DFT results

formula  system  theory  remark  thermodynamic transition level ε(+2/+1) relative to the 4H-SiC valence band maximum [eV]
C dangling bond (backed by three Si, a C adatom over a second-layer C) with added Cl near the interface of SiO2 on the polar faces of 4H-SiC  depth 0.4 Å in a-SiO2 from interface 1, on Si-face 4H-SiC (0001)  HSE06 hybrid DFT  one site in one model; a metastable level; a lower structure may be missing; the passivant also bonds to other atoms; the defect moves or rebonds away from this site; a nearby site is lower; a lower state of another sort isn't counted; this method missed its lab check  1.79